DFT results

anatase (O2Ti), point defect Co_Ti, spin magnetic moments of 2 and 1 μB in charge states +1 and 0, respectively; r2SCAN (remark: the same atoms are lower as another defect; such values missed their lab check); luminescence band width at 0 K for capture of an electron by the defect with charge +1 0.51 eV
wurtzite BeO in P6_3mc, point defect B_Be, spin magnetic moments of 1 and 0 μB in charge states 0 and -1, respectively; HISS (remark: one charge is never the lowest (negative U); such values missed their lab check); PL FWHM (0 K, hole capture, initial charge -1) 1.17 eV
C in Fd-3m, Be on C's site next to a vacancy of C, net spin 1 μB at charge +1 and 0 μB at charge 0; DD-r²SCAN (remark: such values missed their lab check); luminescence band width at 0 K for capture of an electron by the defect with charge +1 0.26 eV
alpha-Al2O3 in R-3c, interstitial W, net spin 1 μB at charge +1 and 0 μB at charge 0; DD-r²SCAN (remark: such values missed their lab check); luminescence band width at 0 K for capture of an electron by the defect with charge +1 0.74 eV; PL FWHM (0 K, hole capture, initial charge 0) 0.75 eV
alpha-quartz O2Si, Zr_Si–Ga_Si pair, spin magnetic moments of 1 and 0 μB in charge states 0 and -1, respectively; HISS (remark: the pair isn't bound at some charges; such values missed their lab check); luminescence band width at 0 K for capture of an electron by the defect with charge 0 0.65 eV; PL FWHM (0 K, hole capture, initial charge -1) 0.59 eV
monoclinic GaInO4Zn in P2/m, O_i–W_In pair, cation-ordered structure, In site coordinated by 6 O, average distance 2.19 Å, total magnetic moment 0 μB for q = +3 and 1 μB for q = +2, metastable configuration for q = +2; DD-r²SCAN (remark: one charge is never the lowest (negative U); such values missed their lab check); PL FWHM (0 K, hole capture, initial charge +2) 0.42 eV
w-AlN, Vac_N–Hf_Al pair, spin magnetic moments of 2 and 1 μB in charge states 0 and -1, respectively; HSE06 (remark: such values missed their lab check); PL FWHM (0 K, hole capture, initial charge -1) 0.52 eV
HfO4Zr in Pc, point defect Fe_Hf, spin magnetic moments of 5 and 6 μB in charge states +1 and 0, respectively; HSE06 (remark: the same atoms are lower as another defect; the spin is unsure; such values missed their lab check); luminescence band width at 0 K for capture of an electron by the defect with charge +1 0.60 eV
3C-CSi, point defect Ir_Si, spin magnetic moments of 0 and 1 μB in charge states +1 and 0, respectively; r2SCAN (remark: such values missed their lab check); PL FWHM (0 K, hole capture, initial charge 0) 0.34 eV
beta-N4Si3, Vac_N–C_Si pair, nitrogen site having 3 silicon neighbours, mean distance 1.73 Å, excess of spin-up over spin-down worth 0 μB at charge +1 and 1 μB at charge 0; HISS (remark: such values missed their lab check); luminescence band width at 0 K for capture of an electron by the defect with charge +1 0.59 eV; PL FWHM (0 K, hole capture, initial charge 0) 0.82 eV
baddeleyite-type HfO2, La_Hf–C_O pair, O site type: 4 × Hf at mean 2.20 Å, spin polarization 0 μB at q = -1 and 1 μB at q = -2, metastable minimum used for q = -1; HISS (remark: a lower electronic state was found; the host also self-traps holes; such values missed their lab check); PL FWHM (0 K, hole capture, initial charge -2) 0.48 eV
CuAu-type As2GaIn, point defect Au_Ga, spin magnetic moments of 0 and 1 μB in charge states 0 and -1, respectively; r2SCAN (remark: the spin is unsure; such values missed their lab check); PL FWHM (0 K, hole capture, initial charge -1) 0.07 eV
wurtzite OZn in P6_3mc, Vac_O–Ag_Zn pair, spin magnetic moments of 1 and 0 μB in charge states +2 and +1, respectively; DD-r²SCAN (remark: such values missed their lab check); luminescence band width at 0 K for capture of an electron by the defect with charge +2 0.34 eV